formula	space group	method	remark	net magnetic moment μ [μB per atom]
NH4PbF3	R3c	optB86b-vdW	-	0.00
Pt6SbS11	P2/m	r²SCAN	-	0.00
tantalum oxytribromide (TaOBr3)	#11	r²SCAN+rVV10	-	0.00
K2Ca6Si4O15	P2/c	r²SCAN	-	0.00
TiNbO4 (titanium niobium oxide)	#18	r²SCAN	-	0.17
MgFe2As2 (magnesium iron arsenide)	#115	r²SCAN	-	0.00
Fe-Co-Be compound FeCo2Be	#225	OFR2	-	1.12
Mg2MnTi3O8 (magnesium manganese titanium oxide)	#160	r²SCAN	-	0.21
hafnium silicon selenide (HfSiSe)	#129	r²SCAN	-	0.00
defect chalcopyrite cadmium gallium telluride	-	r²SCAN+rVV10	-	0.00
MgMn2F6 (magnesium manganese fluoride)	#146	r²SCAN+U	-	0.00
K2Cu2(SeO3)3	#12	r²SCAN+U	-	0.00
NaNb2O4F2	P3221	r²SCAN	-	0.00
TmLuO3 (thulium lutetium oxide)	#148	HSE06+D3	4f moments left out	0.00
ScZr3Pd4Pt8	I4/mmm	r²SCAN	-	0.00
CsGaTe2 (cesium gallium telluride)	#12	r²SCAN+rVV10	-	0.00
Li2PtGe2 (lithium platinum germanide)	#166	r²SCAN	-	0.00
ZrNiH3 (zirconium nickel hydride)	#63	r²SCAN	-	0.00
BaSeF	#12	r²SCAN	-	0.00
lithium phosphide (Li3P)	#223	r²SCAN+rVV10	-	0.00
spinel zirconium(IV) nitride	-	r²SCAN	-	0.00
GaCr(BO3)2	R-3	r²SCAN+U	-	0.30
LiGaAlSiSb	#160	r²SCAN	-	0.00
TiV2O7 (titanium vanadium oxide)	#33	r²SCAN+U	-	0.00
Mo2SiSe2S4	#7	optB86b-vdW	-	0.00
TeSe2O6	Pa-3	r²SCAN+rVV10	-	0.00
LiY3C (lithium yttrium carbide)	#221	r²SCAN	-	0.00
KMg2BiSe	P2/m	r²SCAN+rVV10	-	0.00
Ti2OTe2	I4/mmm	r²SCAN+D4	-	0.00
Ca-Ni-In compound Ca6NiIn	#11	r²SCAN	-	0.00
TiVC2 (titanium vanadium carbide)	#194	r²SCAN	-	0.15
tetragonal silver iodide	#129	optB86b-vdW	-	0.00